Cs2PbSnI6 (No. 123) | PET-MAD-S 1.6 (machine-learned potential) | C44: 4.19 GPa
NiCuAl2 (P4/mmm), +1% biaxial strain in the (100) plane, other dimensions held | MACE-MPA-0 (machine-learned potential) (remark: without LO-TO splitting) | highest-frequency Γ mode without LO–TO splitting: 309 1/cm
Cd2HgZnS4 (Cm) | LDA (remark: doubtful: it includes the strain energy of another functional's geometry) | ΔHf: -0.55 eV atom⁻¹
Ni2PCl (P-4m2), +2% biaxial strain in the (001) plane | WC (remark: without LO-TO splitting) | highest-frequency Γ mode without LO–TO splitting: 499 1/cm
Al3P3N8 (P-6) | PBE | ΔHf: -0.82 eV atom⁻¹
MgSiAs2 (No. 166), under biaxial strain of +3% in the (0001) plane | PBE | lowest zone-center optical phonon frequency (negative if imaginary): 102.6 1/cm
AlInGa2S6 (R3), +1.5% uniaxial strain along [11-20] | PBE+D3 | hole conductivity effective mass (directional harmonic mean): 0.640 m_0 | strain energy Es: 1.310 meV per atom | uniaxial stress (+ tensile, − compressive): 1.451 GPa
ordered AlP0.5Sb0.5 (No. 160), under biaxial strain of +2% in the (0001) plane, other dimensions fixed | HSE06@PBE | calculated lowest direct band-gap energy E_dir: 0.912 eV
InScSTe2, isolated sheet, -2% in-plane biaxial strain | LAK (remark: doubtful) | CBM depth below vacuum: 4.54 eV
In4GaSb5 (Imm2), -2.4% uniaxial strain along [001] | PET-OMAD-S (machine-learned potential) | strain energy Es: 2.216 meV per atom | uniaxial stress (+ tensile, − compressive): -0.836 GPa
MgZn2O3 (No. 156), under biaxial strain of -3% in the (0001) plane | CHGNet 0.3.0 (machine-learned potential) | lowest zone-center optical phonon frequency (negative if imaginary): 45.43 1/cm
Hg4Sn2S4TeSe (Amm2) | PET-OMAD-S (machine-learned potential) | ΔHf: -0.22 eV atom⁻¹
CrI2 (No. 4) | SCAN | CBM effective mass: 1.27 m_0
AsMn2SbO6 (No. 160), under biaxial strain of -3% in the (0001) plane | PBE | out-of-plane strain normal to (0001): 2.365 %
Au4InSn (No. 5), under biaxial strain of +1.6% in the (001) plane | PET-MAD-S 1.6 (machine-learned potential) (remark: doubtful) | volume per atom: 21.2 Å³/atom
Pt3Cd3Sn2 (No. 25), under biaxial strain of +3% in the (001) plane | revPBE (remark: doubtful) | density of electronic states g(E) within roughly 0.2 eV on either side of the Fermi level: 0.367 states/eV per atom
ZrSnS4, isolated sheet | AM05 | ΔHf: -0.87 eV atom⁻¹
TeSe2 (No. 96), under biaxial strain of +2% in the (110) plane | PBE | CBM effective mass: 0.27 m_0
Au | r2SCAN | density of electronic states g(E) within roughly 0.2 eV on either side of the Fermi level: 0.271 states/eV per atom | mean Fermi velocity ⟨vF⟩: 14.22 10⁵ m/s | G_VRH: 18.79 GPa | VRH Young's modulus: 54.19 GPa | C11: 169.7 GPa | C12: 147.4 GPa [experiment: shear modulus 27 GPa (fcc), Young's modulus 77 GPa (293 K), C11 186 GPa (fcc), C12 157 GPa (fcc, single crystal, 298 K)]
3C-SiC | GFN1-xTB (tight binding) | calculated lowest direct band-gap energy E_dir: 3.830 eV [experiment: smallest direct gap 6.0 eV (cubic, 300 K)]
Ti2N2O (Cmc21), -0.75% biaxial strain in the (010) plane | PBEsol | calculated band gap Eg: 2.11 eV
LaYO3 (No. 156), -0.75% uniaxial strain parallel to [0001] | SCAN | volume per atom: 14.8 Å³/atom
willemite-II Si3N4 (I-43d) | PW91 (remark: doubtful: it includes the strain energy of another functional's geometry) | relative energy vs. the P63/m polymorph: 99.33 meV per atom
LiAlHf2O6 (No. 25) | PBEsol | volume per atom: 12.5 Å³/atom
Ga3PAsSb (No. 156) | PBEsol (remark: doubtful) | C44: 34.06 GPa | Hill-averaged Poisson ratio: 0.262 | estimated Vickers hardness (empirical correlation): 5.559 GPa | longitudinal wave velocity of the polycrystalline aggregate: 4.733 km/s | polycrystalline shear wave velocity: 2.687 km/s | Debye temperature from elastic constants: 309.6 K
hcp Rh (P63/mmc), +0.8% uniaxial strain along [11-20] | GFN1-xTB (tight binding) (remark: without LO-TO splitting) | highest-frequency Γ mode without LO–TO splitting: 183 1/cm
NaAgCl2 (No. 156) | HSE06@PBE | calculated band gap Eg: 3.49 eV
Ba2H3NSe6 (No. 189) | PBEsol | volume per atom: 23.3 Å³/atom
FeSbAs (No. 31) | PBE | distance from Fe to its farthest first-shell neighbor: 2.587 angstrom
PbCl2, isolated sheet | r2SCAN | calculated band gap Eg: 3.48 eV
TiTa2NbC4 (No. 8), under biaxial strain of +3% in the (010) plane, other dimensions fixed | PBE | density of electronic states g(E) within roughly 0.2 eV on either side of the Fermi level: 0.335 states/eV per atom | strain energy Es: 42.61 meV per atom | mean biaxial stress (tension positive): 19.22 GPa
Ga6N5P (No. 8), under biaxial strain of +4.5% in the (001) plane, other dimensions fixed | PBEsol | strain energy Es: 53.12 meV per atom | mean biaxial stress (tension positive): 13.67 GPa